Computed values

crystal, case, functional, remark, result
HCOOH* → HCO* + OH* on Mo(110) precovered with 10.7 O atoms/nm², 1.12 nm² cell, harmonic transition-state theory on RPBE//rev-vdW-DF2, "the layer rearranges into a lower form than its reference; the layer has a lower arrangement that the search missed; the barrier may be far too high, as the path may not begin at the reactant's lowest pose; counts from the reactant's rearranged layer; the top may be too high, as its layer is in a higher form than the reactant's", decadic logarithm of the forward rate coefficient in s⁻¹ at 200 °C 0.3; decadic logarithm of the forward rate coefficient in s⁻¹ at 300 °C 2.5; decadic logarithm of the forward rate coefficient in s⁻¹ at 400 °C 4.0
Zn–Cl bond scission of ZnCl* to Zn* + Cl* over Rh(111), -, harmonic transition-state theory on r2SCAN+rVV10//rev-vdW-DF2, the same calculation in rev-vdW-DF2 missed its lab check on barriers; the slab's lower magnetic state isn't used, decadic logarithm of the forward rate coefficient in s⁻¹ at 200 °C 10.0; decadic logarithm of the forward rate coefficient in s⁻¹ at 300 °C 10.3; decadic logarithm of the forward rate coefficient in s⁻¹ at 400 °C 10.5; log10 of the backward rate constant in site⁻¹ s⁻¹ at 300 °C and unit coverages 9.2